Simulation summary

A Pt_Zr center in baddeleyite (ZrO2) (charge state -2) was studied in DFT-r2SCAN (remark: such values missed their lab check, which had only other elements), where its initial-state Zr 3d BE shift vs. pristine bulk (one atom, 4.6 Å from defect center) equals -0.47 eV.

The (F_O–V_O) defect complex in ordered Hf0.5Zr0.5O2 (space group Pc, no. 7) (polar o-phase, Hf/Zr on alternating (001) planes, q = +1, first O site: 2 × Hf at 2.12–2.24 Å, 2 × Zr at 2.15–2.26 Å, second O site: 2 × Hf at 2.04–2.13 Å, 1 × Zr at 2.17 Å) was studied in DFT-r2SCAN (remark: such values missed their lab check, which had only other elements), where its initial-state Zr 3d BE shift vs. pristine bulk (one atom, 2.9 Å from defect center) equals -0.14 eV, its initial-state Zr 3d BE shift vs. pristine bulk (one atom, 3.6 Å from defect center) equals -0.42 eV and its initial-state Zr 3d BE shift vs. pristine bulk (one atom, 3.9 Å from defect center) equals 0.23 eV.